DFT results

At the PBEsol level, rhombohedral Ni2BaSi in No. 160 (remark: doubtful) shows an average electron speed at the Fermi level of 3.351 10⁵ m/s.
At the PBEsol level, W2RuPt in P4/mmm (on the lattice of W2RuNi) shows an average electron speed at the Fermi level of 6.943 10⁵ m/s, a Hill shear modulus of 230.3 GPa, a VRH-averaged elastic modulus E of 592.1 GPa, an elastic stiffness constant C11 of 630.9 GPa, an elastic stiffness constant C12 of 407.0 GPa and an elastic stiffness constant C13 of 334.6 GPa.
According to LDA (VWN), cubic Rh3Pu in No. 221 has an average electron speed at the Fermi level of 1.030 10⁵ m/s.
According to WC, Ag2CuIn in P3m1 (at 4 GPa) has an average electron speed at the Fermi level of 11.18 10⁵ m/s.
According to WC, trigonal IrRu in No. 164 (-3% biaxial strain parallel to (0001), zero out-of-plane strain) has an average electron speed at the Fermi level of 5.474 10⁵ m/s.
At the HSE06 level, tetragonal SnInAu2 in No. 123 (using the Au2AgSn cell parameters) (remark: doubtful) shows an average electron speed at the Fermi level of 10.13 10⁵ m/s.
At the r2SCAN level, tetragonal SnNiRhSc in No. 119 (using the ScRhPtSn cell parameters) shows an average electron speed at the Fermi level of 2.269 10⁵ m/s and a largest single-site spin moment (m_max) of 0.002 μ_B.
At the vdW-DF-cx level, orthorhombic InAgPdPt in No. 47 (remark: doubtful) shows an average electron speed at the Fermi level of 5.755 10⁵ m/s.
At the HSE06 level, trigonal diniobium carbide in No. 164 (remark: doubtful) shows an average electron speed at the Fermi level of 3.600 10⁵ m/s.
At the optPBE-vdW level, cubic SnCuAgY in No. 216 (remark: doubtful) shows an average electron speed at the Fermi level of 8.364 10⁵ m/s.
According to SCAN+rVV10, tetragonal SiPd2 in No. 139 ([100], [001] shear strain component = +1.12%) (remark: doubtful) has an average electron speed at the Fermi level of 8.383 10⁵ m/s.
According to optB86b-vdW, tetragonal Ni2TaZn in No. 123 (remark: doubtful) has an average electron speed at the Fermi level of 4.099 10⁵ m/s.
According to r2SCAN, orthorhombic ZnNiRhMn in No. 47 (remark: doubtful) has an average electron speed at the Fermi level of 4.867 10⁵ m/s.
According to PBEsol, CsCl-type scandium arsenide in No. 221 (remark: doubtful) has an average electron speed at the Fermi level of 2.921 10⁵ m/s.
At the LDA level, cubic SnTi3 in No. 221 ([110], [001] shear strain component = +3.38%) (remark: doubtful) shows an average electron speed at the Fermi level of 1.985 10⁵ m/s.
According to r2SCAN-L, tetragonal AlW3 in No. 123 (remark: doubtful) has an average electron speed at the Fermi level of 3.836 10⁵ m/s.